DFT results

| compound | system | functional | remark | result |
|---|---|---|---|---|
| amorphous InGaZnO₄ with a surface OH density of 6.9 nm⁻² | surface Ga atom (bonded to 3 O, and to C of the adsorbate; 1.0 Å below the adsorbate-free surface's top heavy atom) beside reacted GaMe3 (split into C2H6Ga (on O) and CH3 (on Ga)), 0.86 nm⁻² coverage | r2SCAN on r2SCAN+rVV10 geometries | one small patch, and a learned potential made the glass; the surface is metastable, as it has a lower form; other products may be lower | Q_Bader of Ga (ground state) 1.69 e; Bader charge on Ga in the core-hole state, including the charge of the hole 2.04 e |
| gallium mononitride | germanium–oxygen defect pair (Ge_Ga–O_N), charge state 0 | r²SCAN | - | average Bader charge of 2 Ga atoms 2.2 Å from the defect center 1.66 e; Bader effective charge of an individual Ga atom at a distance of 2.3 Å from the defect center 1.67 e; average Bader charge of 2 N atoms 2.8 Å from the defect center -1.60 e; Bader effective charge of an individual N atom at a distance of 2.9 Å from the defect center -1.61 e; Bader effective charge of an individual N atom at a distance of 3.0 Å from the defect center -1.60 e; Bader effective charge of an individual Ga atom at a distance of 3.1 Å from the defect center 1.61 e |